- TaW2Mo8 (space group C2/m), (110) surface, 8.3 Å film: PET-OMat-S (machine-learned potential) surface formation energy 3.12 J/m²
- BaPd2SnSb (space group P21/m), (010) surface, 4.7 Å film: HISS (remark: doubtful: it includes the strain energy of another functional's geometry) surface formation energy 0.72 J/m²
- Ta3Pt4(110) surface (space group #139), d_slab = 7.1 Å: DFT (PBEsol) surface formation energy 2.10 J/m²
- Au2ZnAl2(100) surface (space group #59), d_slab = 10.7 Å: DFT (r2SCAN) surface formation energy 1.09 J/m²
- KHfO3(110) surface (space group #15), d_slab = 7.7 Å: DFT (LDA) (remark: doubtful: it includes the strain energy of another functional's geometry) surface formation energy 0.34 J/m²
- Sr2SnS3(001) surface (space group #15), d_slab = 7.9 Å: DFT (r2SCAN) surface formation energy 0.44 J/m²
- Ga5N2PAs2(11-20) surface (space group #160), d_slab = 3.6 Å: hybrid DFT (HSE06) (remark: doubtful: it includes the strain energy of another functional's geometry) surface formation energy 0.18 J/m²
- In2Al2BAs5 (space group R3m), (11-20) surface, 4.0 Å film: DFT (PBEsol) surface formation energy 0.40 J/m²